Calculated properties

Within r2SCAN+rVV10, the (10-10) surface of Ti3GeC2 (P63/mmc) is found to have a surface energy of 2.3 J/m². The (100) surface of HgGaAlS4 (I-4) was studied in DFT (r2SCAN), where its surface energy equals 0.5 J/m². Within DFT (r2SCAN), the (10-11) Ti$_4$SnC$_3$ surface (P6$_3$/mmc, #194) is found to have a surface energy of 2.1 J/m². Within DFT (r2SCAN), the (10-4) Sr$_4$Cu$_2$O$_7$ surface (P2$_1$/c, #14) is found to have a surface energy of 0.9 J/m². the (312) Fe$_4$Ir surface (I4/m, #87) was studied in DFT (r2SCAN), where its surface energy equals 2.7 J/m². the (100) ZnGeTeO$_6$ surface (P4$_2$nm, #102) was studied in DFT (r2SCAN), where its surface energy equals 1.1 J/m². Within DFT (r2SCAN), the (110) Ti$_5$Ga$_3$ surface (I4/mcm, #140) is found to have a surface energy of 2.1 J/m². Within r2SCAN+rVV10, the (110) Cu$_2$ZnSnTe$_2$Se$_2$ surface (C2, #5) is found to have a surface energy of 0.5 J/m².